Within r2SCAN with semicore states, an O atom (bonded to 1 In, 1 Ga and 1 Zn at 1.84 to 2.04 Å) in amorphous InGaZnO4 of low density (5.53 g/cm³) (defect-free, quenched sample 7) (remark: such values missed their lab check; a learned potential made the glass) is found to have a NQCC C_Q for ¹⁷O of 5.67 MHz.